r2SCAN+rVV10 gives ScAlSe3 (space group P21/m, No. 11) (no spin) a formation energy per atom of -1.5 eV/atom.
DFT (r2SCAN) gives PtGe3 (space group Cmce, No. 64) a formation energy per atom of -0.1 eV/atom.